First-principles data

According to HISS, the calcium-cadmium pair (CaGa–CdGa) in hexagonal GaN (net spin 0 μB at charge 0 and 1 μB at charge -1) (remark: the spin is unsure; may be a broken-symmetry spin state; from an extrapolated curve; such barriers missed their lab check, and real ones can be far lower) has a classical capture barrier from the configuration-coordinate curves (hole capture at charge -1) of 0.00 eV.
According to HSE06, O on N's site next to interstitial H in β-Si3N4 in P63/m (on the N site with 3 Si neighbours at a mean 1.74 Å, net spin 1 μB at charge -1 and 0 μB at charge -2, in a metastable form at charge -1) (remark: one charge is never the lowest (negative U); it has rearranged away from the named sites; the pair isn't bound at some charges; one vibration describes it poorly; such barriers missed their lab check, and real ones can be far lower) has a classical capture barrier from the configuration-coordinate curves (electron capture at charge -1) of 0.02 eV, a Marcus capture barrier (electron capture at charge -1) of 0.00 eV, a classical capture barrier from the configuration-coordinate curves (hole capture at charge -2) of 2.49 eV and a Marcus capture barrier (hole capture at charge -2) of 0.53 eV.
At the HSE06 level, the carbon-chlorine pair (CSi–ClC) in 4H-SiC (on the hexagonal site of C and the quasi-cubic site of Si, net spin 0 μB at charge +1 and 1 μB at charge 0) (remark: the carrier changes its orbital on the way; depends on the cell's size; from an extrapolated curve; such barriers missed their lab check, and real ones can be far lower) shows a classical capture barrier from the configuration-coordinate curves (electron capture at charge +1) of 0.00 eV.
According to HSE06, nitrogen incorporated on the oxygen sublattice (NO) in cubic Sc2O3 (net spin 2 μB at charge +3 and 1 μB at charge +2) (remark: one charge is never the lowest (negative U); such barriers missed their lab check, and real ones can be far lower) has a classical capture barrier from the configuration-coordinate curves (electron capture at charge +3) of 2.25 eV, a Marcus capture barrier (electron capture at charge +3) of 1.93 eV, a classical capture barrier from the configuration-coordinate curves (hole capture at charge +2) of 0.01 eV and a Marcus capture barrier (hole capture at charge +2) of 0.01 eV.
At the HSE06 level, nitrogen incorporated on the oxygen sublattice (NO) in anatase TiO2 (net spin 0 μB at charge +5 and 1 μB at charge +4) (remark: it has rearranged away from the named sites; one charge is never the lowest (negative U); the host also self-traps holes; such barriers missed their lab check, and real ones can be far lower) shows a classical capture barrier from the configuration-coordinate curves (hole capture at charge +4) of 0.11 eV.
At the HISS level, sulfur incorporated on the oxygen sublattice (SO) in ordered Hf0.5Zr0.5O2 in Pc (on the O site with 2 Hf + 1 Zr neighbours at a mean 2.11 Å, net spin 1 μB at charge +3 and 0 μB at charge +2, in a metastable form at charge +3) (remark: one charge is never the lowest (negative U); from an extrapolated curve; such barriers missed their lab check, and real ones can be far lower) shows a classical capture barrier from the configuration-coordinate curves (electron capture at charge +3) of 2.31 eV.
According to DD-r2SCAN, hafnium incorporated on the germanium sublattice (HfGe) in α-quartz GeO2 (net spin 1 μB at charge +1 and 0 μB at charge 0) (remark: the carrier changes its orbital on the way; from an extrapolated curve; such barriers missed their lab check, and real ones can be far lower) has a classical capture barrier from the configuration-coordinate curves (hole capture at charge 0) of 0.00 eV.
At the HISS level, the carbon-hydrogen pair (C_O–H_i) in beta-Ga2O3 (on the O site with 3 Ga neighbours at a mean 1.91 Å, net spin 1 μB at charge 0 and 0 μB at charge -1) (remark: one charge is never the lowest (negative U); such barriers missed their lab check, and real ones can be far lower) shows a classical capture barrier from the configuration-coordinate curves (electron capture at charge 0) of 0.19 eV and a Marcus capture barrier (electron capture at charge 0) of 0.20 eV.
At the HISS level, Cl on O's site in cubic Y2O3 in Ia-3 (net spin 0 μB at charge +1 and 1 μB at charge 0) (remark: from an extrapolated curve; such barriers missed their lab check, and real ones can be far lower) shows a classical capture barrier from the configuration-coordinate curves (electron capture at charge +1) of 0.04 eV and a Marcus capture barrier (electron capture at charge +1) of 0.05 eV.
According to HSE06, the gallium-hydrogen pair (Ga_Si–H_i) in zinc blende Si0.5Ge0.5 (an ordered alloy, net spin 1 μB at charge -1 and 0 μB at charge -2, in a metastable form at charge -1) (remark: one charge is never the lowest (negative U); the pair isn't bound at some charges; depends on the cell's size; such barriers missed their lab check, and real ones can be far lower) has a classical capture barrier from the configuration-coordinate curves (electron capture at charge -1) of 0.38 eV, a Marcus capture barrier (electron capture at charge -1) of 0.62 eV and a Marcus capture barrier (hole capture at charge -2) of 0.28 eV.
According to HSE06, the phosphorus-phosphorus pair (PSi–PSi) in α-quartz SiO2 (net spin 1 μB at charge -1 and 0 μB at charge -2, in a metastable form at charge -2) (remark: one charge is never the lowest (negative U); it has rearranged away from the named sites; one vibration describes it poorly; such barriers missed their lab check, and real ones can be far lower) has a classical capture barrier from the configuration-coordinate curves (electron capture at charge -1) of 0.21 eV, a Marcus capture barrier (electron capture at charge -1) of 0.11 eV and a Marcus capture barrier (hole capture at charge -2) of 1.80 eV.
According to DD-r2SCAN, the copper-vacancy pair (CuZn–VO) in B4 ZnO (net spin 1 μB at charge +2 and 0 μB at charge +1) (remark: such barriers missed their lab check, and real ones can be far lower) has a classical capture barrier from the configuration-coordinate curves (electron capture at charge +2) of 0.03 eV, a Marcus capture barrier (electron capture at charge +2) of 0.02 eV and a Marcus capture barrier (hole capture at charge +1) of 0.51 eV.
According to HISS, niobium incorporated on the magnesium sublattice (NbMg) in MgO in Fm-3m (net spin 2 μB at charge +1 and 3 μB at charge 0) (remark: the carrier changes its orbital on the way; such barriers missed their lab check, and real ones can be far lower) has a classical capture barrier from the configuration-coordinate curves (electron capture at charge +1) of 0.27 eV and a Marcus capture barrier (electron capture at charge +1) of 0.27 eV.
According to HISS, Ir on Zr's site in monoclinic ZrO2 in P21/c (net spin 1 μB at charge 0 and 0 μB at charge -1) (remark: the host also self-traps holes; from an extrapolated curve; such barriers missed their lab check, and real ones can be far lower) has a classical capture barrier from the configuration-coordinate curves (hole capture at charge -1) of 1.44 eV.
According to HSE06, the magnesium-vacancy pair (MgHf–VO) in baddeleyite-type HfO2 (on the O site with 3 Hf neighbours at a mean 2.08 Å, net spin 0 μB at charge +2 and 1 μB at charge +1) (remark: one charge is never the lowest (negative U); the carrier changes its orbital on the way; one vibration describes it poorly; the host also self-traps holes; such barriers missed their lab check, and real ones can be far lower) has a classical capture barrier from the configuration-coordinate curves (hole capture at charge +1) of 0.51 eV.
According to HISS, vanadium incorporated on the boron sublattice in BN in F-43m (net spin 1 μB at charge +1 and 2 μB at charge 0) (remark: such barriers missed their lab check, and real ones can be far lower) has a classical capture barrier from the configuration-coordinate curves (hole capture at charge 0) of 1.19 eV and a Marcus capture barrier (hole capture at charge 0) of 0.97 eV.
According to r2SCAN, the titanium-vacancy pair (TiIn–VIn) in bixbyite In2O3 in Ia-3 (on the In site with 6 O neighbours at a mean 2.18 Å and the In site with 6 O neighbours at a mean 2.19 Å, net spin 1 μB at charge -1 and 0 μB at charge -2, in a metastable form at charge -1) (remark: one charge is never the lowest (negative U); the host also self-traps holes; from an extrapolated curve; such barriers missed their lab check, and real ones can be far lower) has a classical capture barrier from the configuration-coordinate curves (hole capture at charge -2) of 0.16 eV.
According to HISS, the indium-indium pair (InGe–InGe) in diamond-cubic Ge (net spin 1 μB at charge -1 and 0 μB at charge -2) (remark: the pair isn't bound at some charges; such barriers missed their lab check, and real ones can be far lower) has a classical capture barrier from the configuration-coordinate curves (electron capture at charge -1) of 0.03 eV, a Marcus capture barrier (electron capture at charge -1) of 0.03 eV and a Marcus capture barrier (hole capture at charge -2) of 0.46 eV.
At the HISS level, a vacancy of Sn in rutile SnO2 in P42/mnm (net spin 1 μB at charge -1 and 2 μB at charge -2, in a metastable form at charge -1) (remark: may be a broken-symmetry spin state; one charge is never the lowest (negative U); such barriers missed their lab check, and real ones can be far lower) shows a classical capture barrier from the configuration-coordinate curves (electron capture at charge -1) of 0.01 eV, a Marcus capture barrier (electron capture at charge -1) of 0.02 eV and a Marcus capture barrier (hole capture at charge -2) of 0.17 eV.
According to DD-r2SCAN, Ca on Al's site next to a vacancy of N in wurtzite AlN in P63mc (net spin 1 μB at charge +1 and 0 μB at charge 0) (remark: from an extrapolated curve; such barriers missed their lab check, and real ones can be far lower) has a classical capture barrier from the configuration-coordinate curves (hole capture at charge 0) of 0.37 eV.
According to HISS, the aluminum-vacancy pair (AlGa–VZn) in InGaZnO4 in P2/m (with its cations ordered, net spin 1 μB at charge +1 and 0 μB at charge 0) (remark: one charge is never the lowest (negative U); from an extrapolated curve; such barriers missed their lab check, and real ones can be far lower) has a classical capture barrier from the configuration-coordinate curves (hole capture at charge 0) of 0.02 eV.
According to HISS, germanium incorporated on the cadmium sublattice (GeCd) in zinc blende CdTe (net spin 0 μB at charge +2 and 1 μB at charge +1) (remark: from an extrapolated curve; such barriers missed their lab check, and real ones can be far lower) has a classical capture barrier from the configuration-coordinate curves (electron capture at charge +2) of 0.34 eV.
According to HSE06, Cl on C's site in C in Fd-3m (net spin 2 μB at charge -1 and 1 μB at charge -2) (remark: the carrier changes its orbital on the way; such barriers missed their lab check, and real ones can be far lower) has a classical capture barrier from the configuration-coordinate curves (electron capture at charge -1) of 0.02 eV and a Marcus capture barrier (electron capture at charge -1) of 0.02 eV.
At the HSE06 level, the gold-silicon pair (Au_Si–Si_i) in diamond cubic Si in Fd-3m (net spin 1 μB at charge 0 and 0 μB at charge -1, in a metastable form at charge -1) (remark: it has rearranged away from the named sites; one charge is never the lowest (negative U); such barriers missed their lab check, and real ones can be far lower) shows a classical capture barrier from the configuration-coordinate curves (electron capture at charge 0) of 0.00 eV and a Marcus capture barrier (electron capture at charge 0) of 0.00 eV.
According to DD-r2SCAN, interstitial oxygen (O_i) in hexagonal La2O3 in P-3m1 (net spin 1 μB at charge -1 and 0 μB at charge -2) (remark: one charge is never the lowest (negative U); the carrier changes its orbital on the way; such barriers missed their lab check, and real ones can be far lower) has a classical capture barrier from the configuration-coordinate curves (electron capture at charge -1) of 1.03 eV and a Marcus capture barrier (electron capture at charge -1) of 1.20 eV.
At the HSE06 level, the germanium-vacancy pair (GeAl–VO) in corundum (Al2O3) (net spin 0 μB at charge +3 and 1 μB at charge +2, in a metastable form at charge +3) (remark: one charge is never the lowest (negative U); the pair isn't bound at some charges; such barriers missed their lab check, and real ones can be far lower) shows a classical capture barrier from the configuration-coordinate curves (hole capture at charge +2) of 0.07 eV and a Marcus capture barrier (hole capture at charge +2) of 0.05 eV.